Computed values

* trigonal discandium carbide (Sc2C) (space group P-3m1, trigonal), transition: Néel: r2SCAN linear response mean-field T_N from linear-response exchange constants 139 K, Weiss temperature from linear-response exchange parameters 41 K, width of the magnon spectrum calculated by linear response 382 meV, magnon velocity from linear response 96.3 km/s